DFT results

| Formula | Space group | System | Theory | Remark | Result |
|---|---|---|---|---|---|
| Cu1 Ta1 Zn2 | P4mm | - | PET-OMat-S (machine-learned potential) | - | formation energy -0.02 eV per atom |
| Hg3SSe2 | Cmc21 | (100) surface, 6.4 Å film | r2SCAN | - | ionization energy 5.86 eV |
| Al3 In4 Sb7 | Cm | - | HSE06 | - | theoretical widest gap near the Fermi level 1.076 eV; theoretical gap between filled and empty levels 1.076 eV |
| Ge1 N2 Si1 V4 | P6̄m2 | neutral vacant vanadium site (Va_V) (site 2 of 2), 32-atom cell | HISS | doubtful: the cells may be in different spin or electronic states, so their differences needn't come from the stated change | density of states within about 0.4 eV of the Fermi level 0.446 states/eV per atom |
| Nb1 Pd3 Zr4 | - | (110) surface slab, about 7 Å thick, with Pt for the outermost Pd | PBEsol | - | work function 4.09 eV |
| Fr2Ni3S4 | Fmmm | - | r2SCAN+rVV10 | doubtful: it includes the strain energy of another functional's geometry | formation energy -0.92 eV per atom |
| Ca1 Ge1 Zn1 | P6̄2m | - | SevenNet-l3i5 (machine-learned potential) | - | shear modulus (Hill average) 23.44 GPa; Young's modulus (Hill average) 60.93 GPa; elastic constant C11 74.80 GPa; elastic constant C12 30.64 GPa; elastic constant C13 41.39 GPa; elastic constant C33 82.37 GPa |
| B19 VPt (001) surface | - | 9.5 Å film | BEEF-vdW | doubtful: it includes the strain energy of another functional's geometry | surface energy 1.98 J/m² |